Formula, Functional, Remark, Result
Cl diffusion along the Rh Σ5(001) twist GB (fcc), PBEsol, the same calculation in r2SCAN missed its lab check, energy of Cl in the substitutional position above its ground-state configuration there 0.00 eV; excess energy of the Cl_Rh–V_Rh defect complex over the most favorable Cl state there 0.47 eV
Cl diffusion along the Σ19 (331)[1-10] symmetric tilt grain boundary in fcc Cu, r²SCAN, this method missed its lab check, energy of Cl in the substitutional position above its ground-state configuration there 0.00 eV; excess energy of the Cl_Cu–V_Cu defect complex over the most favorable Cl state there 0.16 eV; relative stability of the Cl interstitial/interstitialcy (energy above the lowest-energy Cl state there) 0.68 eV